First-principles data

Within DFT-PBEsol, cubic MoP2 (molybdenum diphosphide) (space group Pa-3) is found to have a density of states within about 0.4 eV of the Fermi level of 0.924 states/eV per atom, a spin polarisation near the Fermi level of 27.07 %, a largest spin moment on one atom of 1.304 μB and an energy relative to the Cmc21 structure of 856.8 meV/atom. rhombohedral Sr8AuN4 (space group R-3m) (applied [11-20]–[0001] shear of +3.6%) was studied in DFT-r2SCAN, where its density of states within about 0.4 eV of the Fermi level equals 0.239 states/eV per atom, its energy relative to the unstrained cell equals 1.016 meV/atom and its shear stress equals 0.303 GPa. orthorhombic Cu2ZnGeS4 (copper zinc germanium sulfide) (space group Ama2) ((100) biaxial strain, ε = +1.5%) was studied in DFT-PBEsol, where its density of states within about 0.4 eV of the Fermi level equals 0.316 states/eV per atom, its energy relative to the unstrained cell equals 2.108 meV/atom and its mean in-plane stress, positive in tension equals 1.204 GPa. Ag2Co8Ni (space group C2/m) (on the lattice of Rh2Co8Ni) was studied in DFT-HSE06, where its density of states within about 0.4 eV of the Fermi level equals 0.326 states/eV per atom, its spin polarisation near the Fermi level equals -38.36 % and its largest spin moment on one atom equals 2.129 μB. Within DFT-PBEsol, orthorhombic In5AlP3Sb3 (space group Amm2) (uniaxial strain ε = +0.8% along [010]) is found to have a density of states within about 0.4 eV of the Fermi level of 0.368 states/eV per atom, an energy relative to the unstrained cell of 0.564 meV/atom and a uniaxial stress, positive in tension of 0.921 GPa. Within WC, cubic PtSbSe (space group P2_13) is found to have a density of states within about 0.4 eV of the Fermi level of 0.430 states/eV per atom. Within rev-vdW-DF2, trigonal SbGa5N5As (space group P3m1) is found to have a density of states within about 0.4 eV of the Fermi level of 0.080 states/eV per atom. Within DFT-PBEsol, Fe13Ni (space group Amm2) (+1.5% biaxial strain in the (100) plane, other dimensions held) (remark: doubtful) is found to have a density of states within about 0.4 eV of the Fermi level of 1.207 states/eV per atom, a spin polarisation near the Fermi level of 4.74 %, a largest spin moment on one atom of 1.768 μB, an energy relative to the unstrained cell of 9.115 meV/atom and a mean in-plane stress, positive in tension of 9.144 GPa. Within DFT (LDA), orthorhombic Al2Ga2N2PAs (space group Amm2) (Amm2 ordering, 50% unlike pairs) is found to have a density of states within about 0.4 eV of the Fermi level of 0.098 states/eV per atom. SrRhAg2F8 (space group I-4m2) (at 4 GPa) was studied in DFT-r2SCAN, where its density of states within about 0.4 eV of the Fermi level equals 0.377 states/eV per atom, its spin polarisation near the Fermi level equals 86.65 % and its largest spin moment on one atom equals 1.014 μB. Within optB88-vdW, Ir2CoPdSi2 (space group P3m1) is found to have a density of states within about 0.4 eV of the Fermi level of 0.659 states/eV per atom, a spin polarisation near the Fermi level of -24.24 % and a largest spin moment on one atom of 1.017 μB. MgCoNi3O8 (space group R-3m) was studied in HISS (remark: doubtful: the cell's symmetry or starting geometry may have kept it from a lower structure), where its density of states within about 0.4 eV of the Fermi level equals 0.344 states/eV per atom.